r²SCAN gives a sodium atom occupying a barium lattice site (NaBa) in tetragonal Ba₄SrAu₂O₈ (space group I4/mmm, No. 139) (1/12 substitution) a substitution energy of 3.74 eV.

HISS predicts that trigonal Ta₃WCr₈ (space group P3m1, No. 156) has a N(E) within ~0.4 eV of EF of 0.550 states/eV per atom.